Computed values

PtTi2Zn2 (I4/mmm) by r2SCAN => unscreened Drude ħω_p 4.72 eV, minimum Drude plasma frequency over polarization directions 4.65 eV, lowest volume plasmon energy Ep 13.29 eV, solar absorptance at zero transmittance 43 %, luminous transmittance T_lum for a 10 nm thin film 24 %, spectral width of the indefinite-permittivity range 0.00 eV
Hf2ZnIn (P4/mmm) by r2SCAN => unscreened Drude ħω_p 4.16 eV, minimum Drude plasma frequency over polarization directions 2.97 eV, lowest volume plasmon energy Ep 14.31 eV, plasmonic figure of merit −ε′/ε″ at 633 nm 0.01, solar absorptance at zero transmittance 44 %, luminous transmittance T_lum for a 10 nm thin film 31 %
Au3Mg8Sn2 (Cmmm) by r2SCAN => unscreened Drude ħω_p 4.18 eV, minimum Drude plasma frequency over polarization directions 3.50 eV, lowest volume plasmon energy Ep 10.53 eV, plasmonic figure of merit −ε′/ε″ at 633 nm 0.25, solar absorptance at zero transmittance 38 %, luminous transmittance T_lum for a 10 nm thin film 27 %
La2Rh3AgAs4 (P-4m2) by r2SCAN => unscreened Drude ħω_p 3.61 eV, minimum Drude plasma frequency over polarization directions 2.49 eV, lowest volume plasmon energy Ep 16.12 eV, solar absorptance at zero transmittance 48 %, luminous transmittance T_lum for a 10 nm thin film 38 %, spectral width of the indefinite-permittivity range 0.00 eV
IrNi2Sc3Sn3 (P-62m) by r2SCAN => unscreened Drude ħω_p 3.18 eV, minimum Drude plasma frequency over polarization directions 1.71 eV, lowest volume plasmon energy Ep 10.92 eV, solar absorptance at zero transmittance 49 %, luminous transmittance T_lum for a 10 nm thin film 18 %, spectral width of the indefinite-permittivity range 0.36 eV
CaIrPtGa2 (P4/nmm) by r2SCAN => unscreened Drude ħω_p 4.54 eV, minimum Drude plasma frequency over polarization directions 3.18 eV, lowest volume plasmon energy Ep 13.84 eV, plasmonic figure of merit −ε′/ε″ at 633 nm 0.21, solar absorptance at zero transmittance 38 %, luminous transmittance T_lum for a 10 nm thin film 22 %
Mg2Au5 (C2/c) by r2SCAN => unscreened Drude ħω_p 6.32 eV, minimum Drude plasma frequency over polarization directions 5.77 eV, plasmonic figure of merit −ε′/ε″ at 633 nm 1.9, solar absorptance at zero transmittance 20 %, luminous transmittance T_lum for a 10 nm thin film 34 %, spectral width of the indefinite-permittivity range 0.00 eV
ScCoGa4 (Cmcm) by r2SCAN => unscreened Drude ħω_p 4.40 eV, minimum Drude plasma frequency over polarization directions 2.99 eV, lowest volume plasmon energy Ep 14.85 eV, solar absorptance at zero transmittance 39 %, luminous transmittance T_lum for a 10 nm thin film 16 %, spectral width of the indefinite-permittivity range 0.00 eV
La4GeBiS2 (P2/m) by r2SCAN+rVV10 => unscreened Drude ħω_p 3.04 eV, minimum Drude plasma frequency over polarization directions 2.91 eV, lowest volume plasmon energy Ep 11.45 eV, solar absorptance at zero transmittance 65 %, luminous transmittance T_lum for a 10 nm thin film 48 %, spectral width of the indefinite-permittivity range 0.00 eV
Y4C2Te (R-3m) by r2SCAN+rVV10 => unscreened Drude ħω_p 2.07 eV, minimum Drude plasma frequency over polarization directions 0.94 eV, lowest volume plasmon energy Ep 15.47 eV, solar absorptance at zero transmittance 66 %, luminous transmittance T_lum for a 10 nm thin film 44 %, spectral width of the indefinite-permittivity range 0.00 eV
Al2Pd3Zn3 (P-62m) by r2SCAN => unscreened Drude ħω_p 5.74 eV, minimum Drude plasma frequency over polarization directions 5.62 eV, lowest volume plasmon energy Ep 14.70 eV, plasmonic figure of merit −ε′/ε″ at 633 nm 0.47, solar absorptance at zero transmittance 37 %, luminous transmittance T_lum for a 10 nm thin film 27 %
SrAgAuZn2 (Imm2) by r2SCAN => unscreened Drude ħω_p 5.61 eV, minimum Drude plasma frequency over polarization directions 5.23 eV, lowest volume plasmon energy Ep 8.70 eV, plasmonic figure of merit −ε′/ε″ at 633 nm 1.6, solar absorptance at zero transmittance 24 %, luminous transmittance T_lum for a 10 nm thin film 36 %
CoPd (Pmma) by r2SCAN => unscreened Drude ħω_p 6.39 eV, minimum Drude plasma frequency over polarization directions 6.25 eV, plasmonic figure of merit −ε′/ε″ at 633 nm 0.44, solar absorptance at zero transmittance 31 %, luminous transmittance T_lum for a 10 nm thin film 20 %, spectral width of the indefinite-permittivity range 0.00 eV
Ba2Cu4SnGe3 (P-4m2) by r2SCAN => unscreened Drude ħω_p 4.92 eV, minimum Drude plasma frequency over polarization directions 3.74 eV, lowest volume plasmon energy Ep 12.34 eV, plasmonic figure of merit −ε′/ε″ at 633 nm 0.52, solar absorptance at zero transmittance 41 %, luminous transmittance T_lum for a 10 nm thin film 47 %
Ba2PdAu3In4 (P-4m2) by r2SCAN => unscreened Drude ħω_p 4.26 eV, minimum Drude plasma frequency over polarization directions 3.47 eV, lowest volume plasmon energy Ep 9.85 eV, plasmonic figure of merit −ε′/ε″ at 633 nm 0.96, solar absorptance at zero transmittance 34 %, luminous transmittance T_lum for a 10 nm thin film 35 %
AsGeS2Sc4 (P2/m) by r2SCAN => unscreened Drude ħω_p 3.90 eV, lowest volume plasmon energy Ep 17.99 eV, solar absorptance at zero transmittance 59 %, luminous transmittance T_lum for a 10 nm thin film 37 %, spectral width of the indefinite-permittivity range 0.00 eV, average imaginary part of the interband relative permittivity (800–2500 nm) 6.5
GeSi2V5 (I4/mcm) by r2SCAN => unscreened Drude ħω_p 3.06 eV, lowest volume plasmon energy Ep 20.58 eV, solar absorptance at zero transmittance 42 %, luminous transmittance T_lum for a 10 nm thin film 24 %, spectral width of the indefinite-permittivity range 0.00 eV, average imaginary part of the interband relative permittivity (800–2500 nm) 43
ErGe2Ni2 (I4/mmm) by r2SCAN => unscreened Drude ħω_p 5.04 eV, minimum Drude plasma frequency over polarization directions 4.52 eV, plasmonic figure of merit −ε′/ε″ at 633 nm 0.06, solar absorptance at zero transmittance 44 %, luminous transmittance T_lum for a 10 nm thin film 41 %, average imaginary part of the interband relative permittivity (800–2500 nm) 24
Sc5Zr4Ag (P4/mmm) by r2SCAN => unscreened Drude ħω_p 2.96 eV, minimum Drude plasma frequency over polarization directions 2.11 eV, lowest volume plasmon energy Ep 14.36 eV, plasmonic figure of merit −ε′/ε″ at 633 nm 0.21, solar absorptance at zero transmittance 39 %, luminous transmittance T_lum for a 10 nm thin film 27 %
Al2Cu5Pd (Pbam) by r2SCAN => unscreened Drude ħω_p 7.02 eV, minimum Drude plasma frequency over polarization directions 6.71 eV, plasmonic figure of merit −ε′/ε″ at 633 nm 1.5, solar absorptance at zero transmittance 25 %, luminous transmittance T_lum for a 10 nm thin film 46 %, average imaginary part of the interband relative permittivity (800–2500 nm) 22
AuIn2Se (Cmc2_1) by r2SCAN+rVV10 => unscreened Drude ħω_p 3.50 eV, minimum Drude plasma frequency over polarization directions 1.01 eV, lowest volume plasmon energy Ep 12.75 eV, solar absorptance at zero transmittance 48 %, luminous transmittance T_lum for a 10 nm thin film 23 %, spectral width of the indefinite-permittivity range 0.76 eV
B2Ru5SiZr2 (P4/mbm) by r2SCAN => unscreened Drude ħω_p 3.40 eV, minimum Drude plasma frequency over polarization directions 2.27 eV, lowest volume plasmon energy Ep 22.63 eV, solar absorptance at zero transmittance 50 %, luminous transmittance T_lum for a 10 nm thin film 21 %, spectral width of the indefinite-permittivity range 0.00 eV
CeOsSi3 (I4mm) by r2SCAN => unscreened Drude ħω_p 2.36 eV, lowest volume plasmon energy Ep 17.21 eV, solar absorptance at zero transmittance 46 %, luminous transmittance T_lum for a 10 nm thin film 22 %, spectral width of the indefinite-permittivity range 0.00 eV, average imaginary part of the interband relative permittivity (800–2500 nm) 31
HfZrTi (P63/mmc) by r2SCAN => unscreened Drude ħω_p 3.06 eV, lowest volume plasmon energy Ep 16.25 eV, solar absorptance at zero transmittance 40 %, luminous transmittance T_lum for a 10 nm thin film 17 %, spectral width of the indefinite-permittivity range 0.00 eV, average imaginary part of the interband relative permittivity (800–2500 nm) 44